Computed values

Compound  Symmetry  Case  Functional  Remark  Result
SnSrTe2  R-3m  -  DFT-LDA  -  mean electron effective mass 0.19 m_e
ordered In0.75Ga0.25Bi  I-42m  on the lattice of In3GaSb4  r2SCAN meta-GGA  -  mean distance to the nearest neighbour 2.735 Å; mean distance from the Bi site to its 4 nearest neighbours 2.795 Å
α-O  -  at 4.5 GPa  rVV10  without LO-TO splitting  highest zone-center phonon frequency 1505 cm-1
In6Au2AgNi3  R-3  +4.5% biaxial strain in the (0001) plane  r²SCAN+SOC  -  density of states within about 0.4 eV of the Fermi level 0.474 states/eV per atom; energy relative to the unstrained cell 35.14 meV/atom; mean in-plane stress, positive in tension 5.821 GPa
ordered Ba0.5Sr0.5NbO3  Fm-3m  at 7.5 GPa  PET-OMat-S (machine-learned potential)  without LO-TO splitting  highest zone-center phonon frequency 800 cm-1
La3SbBiAs  C2/c  -  r2SCAN meta-GGA  -  density of states within about 0.4 eV of the Fermi level 0.122 states/eV per atom; highest zone-centre vibration of the computed cell 149.4 cm⁻¹; energy of mixing from La3SbAs2 and La3SbBi2 in the Immm structure 16.58 meV/atom
InPdZrLi  F-43m  -  HSE06 hybrid DFT  -  calculated band gap 0.83 eV
In8Mg  I4/mmm  -  DFT (PBEsol)  -  lattice constant a 9.492 Å; lattice constant c 4.983 Å; density 6.974 g/cm³; mean distance to the nearest neighbour 3.154 Å
SnZn2SrGe  I4mm  -  DFT (PBEsol)  -  formation energy -0.35 eV/atom
Sn2In7  P-31m  -  r2SCAN meta-GGA  -  calculated band gap 0.00 eV
Ti6FeRuRh4  I4/mmm  -  HSEsol  -  volume 14.0 Å³/atom
CuCsSe  Cmcm  -  DFT (PBEsol)  doubtful  hole mass (harmonic mean over directions) 1.260 m_e